Calculated properties

r2SCAN predicts that Cu₇Cd₄Ge (#2) has a crystal density of 9.08 g/cm^3, an energy above the convex hull of competing phases of 107 meV atom⁻¹, an atomization energy per atom of 2.85 eV per atom and a N(E_F) of 0.24 per eV per atom.
a fit to the RPA's screening (on r2SCAN's bands) gives ordered Ga₀.₅Al₀.₅N (#33) an inverse screening radius of 1.40 Å⁻¹.
the study of adsorption in HSE06 (starting from r2SCAN's structures) gives the (102) surface of PdSn2 (I41/acd) a HSE06 adsorption energy of H of 0.23 eV, an E_ads of CO (HSE06) of -0.754 eV and a HSE06-calculated ΔE_H* − ΔE_CO* of 0.99 eV.
r2SCAN+rVV10 gives Nb₂Te₂Se (#11) a total magnetic moment per atom of 0.0 μ_B/atom.
the Wannier-Mott model (on r2SCAN's masses and permittivity) gives MgCdGe₂P₄ (#82) (remark: by the Wannier-Mott model) a computed E_b of the optical-gap exciton of 0.04 eV.
the study of a defect in HSE06 (with r2SCAN's lattice and size correction) gives a niobium atom occupying a gallium lattice site in lutetium gallium garnet (Lu₃Ga₅O₁₂) (#230) a depth of the defect donor level from the conduction band edge (HSE06 hybrid functional) of 0.80 eV and a deepest defect level from the nearest band edge (HSE06) of 1.75 eV.
r2SCAN predicts that the (1 0 1) facet of La₃SbO₇ (#63) (remark: may be polar) has an E_surf of 1.3 J m⁻².
PBEsol predicts that BaZn2O3 (Immm) has an atomic volume of 13 A^3/atom.
the study of a defect (r2SCAN+rVV10, against HSE06's band edges) gives an antimony atom occupying a tin lattice site in tritin tetroxide (Sn₃O₄) (#14) a mid-gap defect formation energy in the most favourable chemical-potential limit of 0.70 eV.
r2SCAN gives MgZnSn₂O₆ (#146) an elastic shear modulus of 90 GPa and a tensile modulus of 233 GPa.
HSE06+D3 gives AgCd₂InS₄ (#31) a formation energy of -0.6 eV per atom.
r2SCAN predicts that scheelite-type barium tungstate has a crystal density of 6.33 g/cm^3, an energy above the convex hull of competing phases of -91 meV atom⁻¹ and an atomization energy per atom of 6.44 eV per atom. In the lab, BaWO4 (I41/a) shows a density of 6.4 g/cm³ (tetragonal).
r2SCAN+D3 gives the (100) surface of schmitterite (UTeO5) (Pbcm) (remark: the crystal distorts in a learned potential) an E_vac − E_VBM (semilocal DFT) of 6.62 eV and an E_vac − E_CBM (semilocal DFT) of 4.29 eV.
r2SCAN gives TlAlSe₂ (#140) a total magnetic moment per atom of 0.0 μ_B/atom.
r2SCAN predicts that the (3 3 2) facet of Zr₄PtAl (#97) has a WF of 3.9 eV.
r2SCAN gives Heusler Pd₂TiAl (#225) an atomic volume of 15 A^3/atom.